Computed values

Crystal & Symmetry & Case & Method & Remark & Result \\
\hline
orthorhombic hafnia & No. 29 & V$_{\mathrm{O}}$-mediated N$_{\mathrm{O}}$ diffusion, path: the lowest for long-range travel along one line, charge +1 & r²SCAN & a rival form or path lies close; not checked against measurements & activation volume for migration (positive when the barrier increases with pressure) 1.7 Å3; rate of change of the diffusion barrier with equibiaxial tensile strain in the (001) plane -268 meV/%; strain sensitivity of the diffusion (migration) barrier, ∂E$_m$/∂ε, uniaxial stress along [100], tension positive -71 meV/% \\
amorphous In-Ga mixed oxide with a molar In-to-Ga ratio of 2:1 & - & Ga atom (bonded to 5 O; 2.50 Å from the defect) at interstitial H (charge -1; as a hydroxyl; nearest metals In at 2.5 Å, Ga at 2.5 Å, In at 2.6 Å, In at 2.6 Å and In at 2.9 Å) & r²SCAN & not checked against measurements; a learned potential made the glass; it may ionize in a larger cell; metals trap two of the electrons, and in HSE06 such forms are almost never as stable as charge +1; includes a lasting rearrangement of the glass; without the cell's charged background, about 0.2 eV higher per unit of positive charge; with the core hole its sign may differ & initial-state gallium 1s core-electron binding energy minus its mean value in the film without defects -0.20 eV; defect-induced initial-state shift in the Ga 1s binding energy of the same atom 0.14 eV \\
alpha-quartz silicon dioxide & No. 154 & As$_{\mathrm{Si}}$-Al$_{\mathrm{Si}}$ associate, charge -1, spin 1/2, about C1 symmetry & HSE06 & this charge is never the stable one & total spin-up minus spin-down population of the Al atoms 0.00 electrons; total spin-up minus spin-down population of the As atoms 0.41 electrons; total spin-up minus spin-down population of the O atoms 0.58 electrons; total spin-up minus spin-down population of the Si atoms 0.01 electrons \\
bare Co(0001) surface & - & Mo atom (in Cl3MoO; bonded to O and 3 Cl, and to Co of the surface) of the adsorbed product of the step MoOCl4 → MoOCl3* + Cl*, coverage 1.19 per nm² & PBEsol ΔSCF on r2SCAN+rVV10 geometries & not checked against measurements; the product may have lower forms; about the mean of a spin-split line; less sure for a transition metal in a compound & Mo 3d5/2 XPS chemical shift with respect to Mo bound to O and 4 Cl in gas-phase MoOCl$_4$, aligned to the vacuum level by adding the adsorbate-free surface's work function -5.83 eV \\
La_Al substitution in the Mo(110)/amorphous Al$_2$O$_3$/Mo(110) sandwich containing 6.2 extra O per nm² & - & 9.1 Å from the electrode's outer plane at interface 2, in the amorphous Al2O3, at a site bonded to 4 O, 8.9×10¹³ per cm² & HSE06 & one site in one model; the defect moves or rebonds away from this site; includes a wider rearrangement of the stack; a hybrid's energy for a metal is a doubtful reference; not checked against measurements & formation energy at the electrode's Fermi level (against double hcp La and fcc Al) 1.27 eV \\
amorphous Al$_2$O$_3$ with 7.2 OH/nm² & - & reaction [CH3O3S]* + MoCl5 → Cl* + [CH3O3S]MoCl4 at a full inhibitor layer of methanesulfonic acid (bound by MeSO3H + OH* → CH3SO3* + H2O; 3.6 per nm²), 1.11 nm² cell, gas at 10 Pa & transition-state theory on optB88-vdW//r2SCAN+rVV10 & not checked against measurements; from a constrained structure, not a true saddle; in the adsorbed product the ligand only bridges to the surface; one patch of a glass that a learned potential made; the slab has a lower form; the true top may be higher; with estimated vibrations & log10 of the net rate per site in s⁻¹ at 250 °C, for this reaction in the absence of competing ones -3.9; log10 of the net rate per site in s⁻¹ at 400 °C, for this reaction in the absence of competing ones -3.6; log10 of the net rate per site in s⁻¹ at 550 °C, for this reaction in the absence of competing ones -3.3 \\
hexagonal Lu$_5$Tl$_3$ & No. 193 & r2SCAN structure & PBEsol & - & specific Sharvin conductance, (0001) plane 0.263 ×10¹⁵ S/m²; specific Sharvin conductance, (10$\bar{1}$0) plane 0.258 ×10¹⁵ S/m²; specific Sharvin conductance, (11$\bar{2}$0) plane 0.264 ×10¹⁵ S/m²; specific Sharvin conductance, (10$\bar{1}$1) plane 0.273 ×10¹⁵ S/m² \\
gas-phase negative ion formation via e⁻ + TaOF$_3$ → TaF$_3$⁻ + O & - & - & r2SCAN-D4//ωB97X-D3(BJ) & not checked against measurements & 0 K thermochemical limit for the reaction 7.48 eV \\
hydrogenated amorphous silicon carbon nitride (SiCN:H) with 21 at.% H (model composition Si$_{46}$N$_{32}$C$_{26}$H$_{28}$) & - & one Kr atom, at one cell's lowest site, centred 2.08 Å from the nearest atom of the undisturbed glass, closest contact Kr to H 2.63 Å & r2SCAN+rVV10 & not checked against measurements; the glass is a bond-switching model; bonds of the glass change & binding energy of the dissolved species in the host (free gas as zero, negative if bound) -0.15 eV; zero-point energy correction to the solution energy 0.01 eV \\
the transition state of the gas-phase oxidative addition Mo(CO)5 + HI → MoHI(CO)5 & - & singlet path, step 2 of 2 & ωB97X-D3(BJ) & - & I–H distance (bond broken in the reaction) 1.82 Å; bond order (Mayer) of the I–H bond broken on going from reactants to products 0.52; d(Mo–I) for the bond formed by the reaction 2.88 Å; Mayer bond order of the Mo–I bond formed in the reaction 0.60; d(Mo–H) for the bond formed by the reaction 1.84 Å; Mayer bond order of the Mo–H bond formed in the reaction 0.39 \\
the reaction SiFCH3* → CH3* + SiF* on Ru/Si-terminated CsCl-type RuSi(110) & - & - & harmonic transition-state theory on r2SCAN+rVV10//rev-vdW-DF2 & the same calculation in rev-vdW-DF2 missed its lab check on barriers & log10 of the forward rate coefficient in s⁻¹ at 200 °C 0.0; log10 of the forward rate coefficient in s⁻¹ at 300 °C 2.2; log10 of the forward rate coefficient in s⁻¹ at 400 °C 3.7; log10(k$_{rev}$/s⁻¹) at 300 °C, per site at unit coverages 8.6 \\
gas-phase reaction WBr5 → WBr4 + Br & - & - & a collision-limit estimate on ωB97M-V//PBE0-D3(BJ) & not checked against measurements; spin-orbit coupling is treated only roughly & log10 of an upper bound on the high-pressure rate constant in s⁻¹ at 200 °C -2.3; log10 of an upper bound on the high-pressure rate constant in s⁻¹ at 300 °C 1.0; log10 of an upper bound on the high-pressure rate constant in s⁻¹ at 400 °C 3.2 \\
Mo(110) surface with a 1/2 ML (2×1) oxygen overlayer in threefold sites & - & Cl atom (in ClH2Si; bonded to Si) of reacted SiH2Cl2 (split into ClH2Si (on O) and Cl (on Mo)), coverage 0.89 per nm² & r2SCAN+rVV10 & other products may be lower & Cl–Si bond length 2.05 Å; height above the topmost non-hydrogen atom of the adsorbate-free surface 2.2 Å \\
monolayer MoS2, after adsorbing 5.7 F per nm² & - & 1.40 nm² cell & r2SCAN+rVV10 & a rebuilt layer, which a real surface needn't reach; from a provisional projection; its electronic state is in doubt & mean ICOHP per F–Mo bond, added F with 1 Mo neighbours -5.77 eV; ICOBI_avg (F–Mo) for added F with 1 F–Mo bonds 0.77 \\
OH- and NH-terminated β-Si$_3$N$_4$(0001) (6.0 OH/nm², 6.0 NH/nm²) & - & reaction N-H* + Hf(NMe2)4 → N-Hf(NMe2)3* + HNMe2 (Hf(NMe2)4 = tetrakis(dimethylamido)hafnium), 1.50 nm² cell, gas at 10 Pa & transition-state theory on r2SCAN+rVV10 & this method missed its lab check on sticking probabilities; an upper limit; from a constrained structure, not a true saddle; other bonds change too; the final products' energy is unknown; the product isn't quite the equation's; the slab has a lower form; with estimated vibrations & log10 of the net rate per site in s⁻¹ at 150 °C, for this reaction in the absence of competing ones 0.5; log10 of the net rate per site in s⁻¹ at 250 °C, for this reaction in the absence of competing ones -0.2; log10 of the net rate per site in s⁻¹ at 350 °C, for this reaction in the absence of competing ones -0.6; log10 of the net rate per site in s⁻¹ at 450 °C, for this reaction in the absence of competing ones -0.9 \\
In-Ga-Zn oxide (amorphous, 3:1:1 metal atomic ratio) & - & In atom (bonded to 6 O at 2.03 to 2.36 Å), defect-free, quenched sample 2 & r2SCAN with semicore states & such values missed their lab check, which had only other elements; a learned potential made the glass & ¹¹⁵In NMR quadrupolar coupling parameter C_Q -362 MHz \\